HP-LaPtSn; PBEsol+SOC; highest phonon energy 22 meV
BaZn2Si2 (I4/mmm, #139); DFT-r2SCAN; highest phonon energy 47 meV
Sr3Mg6In5 (Immm, #71); DFT-r2SCAN; highest phonon energy 31 meV
Mg2RhAu (P4/mmm, #123); DFT-r2SCAN; highest phonon energy 44 meV
Ni3Sn4 (R-3m, #166); DFT-r2SCAN; highest phonon energy 30 meV
CaPtSi (P213); PBEsol+SOC; highest phonon energy 53 meV
TbRu2CP (Cmcm); DFT-r2SCAN; highest phonon energy 110 meV
η2-CuAl; DFT-r2SCAN; highest phonon energy 50 meV
HoRhIn5 (P4/mmm, #123); DFT-r2SCAN; highest phonon energy 24 meV
Sc3Ir2PdSn3 (P-62m, #189); PBEsol+SOC; highest phonon energy 36 meV
AgTi3S6 (P-31c, #163); DFT-r2SCAN; highest phonon energy 52 meV
InSb2Te4 (R-3m, #166); DFT-r2SCAN; highest phonon energy 20 meV